Formula & Case & Method & Shortest bond length from V to the ligand's phenolic O [Å] & Longest bond length from V to the ligand's phenolic O [Å] & Bond length from V to oxo [Å] & Shortest bond length from V to hydroxide [Å] & Longest bond length from V to hydroxide [Å] & Bond length from V to water [Å] \\
\hline
VO(C$_6$H$_4$O$_2$)(OH)$_2$(H$_2$O)⁻ (aq) & distorted octahedral, singlet, ligand bound by 2 phenolic O; ligand, in any protonation state: catecholate & B3LYP-D4/C-PCM with no outer waters & 1.944 & 1.952 & 1.595 & 1.834 & 1.839 & 2.788 \\